Calculations on a (012)-oriented surface of Be3 Ru1 (Pmmn) with r2SCAN yield a surface energy γ of 2.67 J/m^2. Calculations on Be7 C2 N2 (Fd3̄m) with HSE06 yield a volume per atom of 6.7 Å³/atom. With r2SCAN, we obtain for Mo6 Os1 Pt1 (Pm3̄) a ΔHf of -0.03 eV atom⁻¹. Calculations on A15 Nb3Al (Pm-3n) with r2SCAN yield a net magnetic moment μ of 0.00 Bohr magnetons per atom.